{"compound": "Al on Ga's site with added H near the interface of amorphous SiO2 on amorphous InGaZnO4", "system": "6.4 Å into the amorphous InGaZnO4 from interface 1", "method": "HSE", "remark": "one site in one model; not checked against measurements", "H binding energy relative to interstitial H 6.0 Å into a-InGaZnO4, positive if bound, EF at the VBM of a-InGaZnO4 [eV]": 0.02, "binding energy of H relative to interstitial H at 6.0 Å into the amorphous InGaZnO4, positive for bound, EF at the a-InGaZnO4 midgap [eV]": 0.02, "H binding energy relative to interstitial H 6.0 Å into a-InGaZnO4, positive if bound, EF at the CBM of a-InGaZnO4 [eV]": 0.02}